Computed values

Task: estimate the HSE06 hybrid DFT result for the O_N–O_i pair in beta-trisilicon tetranitride (charge 0, spin 1/2, on the N site with 3 Si at a mean 1.73 Å, about Cs symmetry, nucleus: N with 3 Si at 1.77 Å, 2.22 Å from the atom with the most spin).
Answer: principal component of A(¹⁴N) with the smallest absolute value 4.79 MHz, intermediate-magnitude principal value of the ¹⁴N hyperfine tensor 4.92 MHz, principal ¹⁴N hyperfine coupling constant of largest magnitude 52.2 MHz and part of the ¹⁴N hyperfine constant a_iso due to core-electron spin polarization -15.7 MHz